DFT results

We ran r²SCAN on an ultrathin sheet of Nb1 S4 Se4 Ta1 Zr2 and found that its unit-cell edge length a is 7.162 angstrom, its unit-cell edge length b is 12.48 angstrom, its avg. NN distance r_NN is 2.535 angstrom, its thickness between the outermost atoms is 3.115 angstrom, its shortest bond length from Se to its first coordination sphere is 2.600 angstrom and its longest Se–neighbour distance in the first coordination sphere is 2.698 angstrom.